Computed values

We ran HSE06 on a calcium dopant on a zinc site (CaZn) in ordered ZnSe$_{0.25}$S$_{0.75}$ (P$\bar{4}$3m) (chemically ordered alloy) and found that its Ca–S nearest-neighbour bond length for charge 0 is 2.61 Å and its Δr(Ca) from the lattice site, q = 0 is 0.10 Å.